Crystal, Symmetry, System, expt., Functional, Remark, Result
hcp Hf, -, "(10-10) surface, 5.5 Å thin film", "Hf (P63/mmc): work function 3.9 eV (commercially pure, 0.2-3% Zr)", GGA-PBE, -, work function 3.98 eV
NaLiTa2O6, R3, -, -, GGA-PBEsol, -, mean electronic relative permittivity 3.946; long-wavelength refractive index (mean over directions) 1.986; birefringence (extraordinary less ordinary index) -0.350
cubic Laves phase ZrMo2, -, "neutral Mo-on-Zr antisite, 24-atom simulation cell, Mo-rich chemical potentials", -, vdW-DF-cx, doubtful: it includes the strain energy of another functional's geometry, formation energy 1.45 eV
ordered Hf0.25Ti0.75N, "Pmmm, no. 47", "neutral missing Hf atom, 32-atom host supercell, chemical potentials taken from the elemental phases", -, GGA-PBEsol, -, formation energy 3.86 eV